## indium gallium tungsten oxide InGaWO6 (space group P-421m), (100) surface plane, 9.4 Å thick film
r²SCAN results
surface energy per unit area: 1.1 J/m2

## LaPdIn intermetallic (space group P-62m), (10-10) surface plane, 13.1 Å thick film
PET-OMat-S (machine-learned potential) results
surface energy per unit area: 0.9 J/m2

## Pt (space group P63/mmc), (10-10) surface plane, 9.5 Å thick film
GGA-PBEsol results
surface energy per unit area: 1.6 J/m2
lab value: Pt (Fm-3m): mean surface energy = 2.28 J/m² (solid at melting point)

## HfZrMoZn (space group P4mm), (110) surface, 7.1 Å film
r²SCAN results
surface energy per unit area: 2.0 J/m2

## La3Cu intermetallic (space group Pnma), (100) surface plane, 10.5 Å thick film
r2SCAN+SOC results
remark: doubtful: it includes the strain energy of another functional's geometry
surface energy per unit area: 0.9 J/m2

## Sr2Cu2Zn intermetallic (space group Immm), (100) surface plane, 6.3 Å thick film
HSE06 results
remark: doubtful: it includes the strain energy of another functional's geometry
surface energy per unit area: 0.6 J/m2

## CsAgTeCl6 (space group P312), (11-20) surface, 10.4 Å film
HSE06 results
remark: doubtful: it includes the strain energy of another functional's geometry
surface energy per unit area: 0.1 J/m2

## lanthanum iridium platinum silicide LaIrPtSi2 (space group P4/nmm), (100) surface plane, 6.3 Å thick film
PET-OMAD-S (machine-learned potential) results
surface energy per unit area: 1.5 J/m2

## B3 AlAs, (110) surface plane, 12.1 Å thick film
r²SCAN results
surface energy per unit area: 0.9 J/m2

## CaMg5Se6 (space group C2/m), (010) surface, 5.9 Å film
HSE06 results
surface energy per unit area: 1.0 J/m2

## TiPt2CuAl2 intermetallic (space group P2/m), (110) surface plane, 11.3 Å thick film
PET-OMat-S (machine-learned potential) results
surface energy per unit area: 0.7 J/m2

## FeRh5Pt4 (space group P4/mmm), (101) surface, 10.7 Å film
PET-OMat-S (machine-learned potential) results
remark: not the ground state
surface energy per unit area: 2.2 J/m2

## Ca4Pt3 (space group R-3m), (10-11) surface, 8.3 Å film
PET-OMat-S (machine-learned potential) results
surface energy per unit area: 0.7 J/m2

## BeCd4SSe4 (space group R3m), (11-20) surface plane, 6.2 Å thick film
GGA-PBEsol results
surface energy per unit area: 0.3 J/m2

## nickel niobium oxide NiNbO4 (space group C2/m), (001) surface plane, 12.2 Å thick film
MACE-MPA-0 (machine-learned potential) results
surface energy per unit area: 0.7 J/m2

## HfNbCSn (space group P63mc), (10-10) surface plane, 8.4 Å thick film
r2SCAN+SOC results
remark: doubtful: it includes the strain energy of another functional's geometry
surface energy per unit area: 2.4 J/m2

## tungsten chromium boride W3CrB4 (space group Imm2), (100) surface plane, 7.7 Å thick film
GGA-PBEsol results
surface energy per unit area: 4.1 J/m2

## barium copper antimonide BaCu2Sb2 (space group P4/nmm), (100) surface plane, 6.9 Å thick film
HSE06 results
remark: doubtful: it includes the strain energy of another functional's geometry
surface energy per unit area: 0.6 J/m2

## ZrPd2Cu (space group Pmmn), (001) surface, 9.7 Å film
r²SCAN results
surface energy per unit area: 1.9 J/m2

## LiCaSn intermetallic (space group P-6m2), (11-20) surface plane, 7.3 Å thick film
HSE06 results
remark: doubtful: it includes the strain energy of another functional's geometry
surface energy per unit area: 0.8 J/m2

## vanadium oxide VO2 (space group I4/m), (100) surface plane, 15.0 Å thick film
LDA results
remark: doubtful: it includes the strain energy of another functional's geometry
surface energy per unit area: 0.7 J/m2

## aluminum hafnium zirconium carbide Al4HfZr2C6 (space group R-3m), (10-11) surface plane, 8.6 Å thick film
r2SCAN+SOC results
remark: doubtful: it includes the strain energy of another functional's geometry
surface energy per unit area: 2.8 J/m2

## Au5Cu6Zn (space group Immm), (001) surface, 11.8 Å film
GGA-PBEsol results
surface energy per unit area: 1.4 J/m2

## barium silicide BaSi (space group Pnma), (010) surface plane, 8.1 Å thick film
HSE06 results
remark: doubtful: it includes the strain energy of another functional's geometry
surface energy per unit area: 0.6 J/m2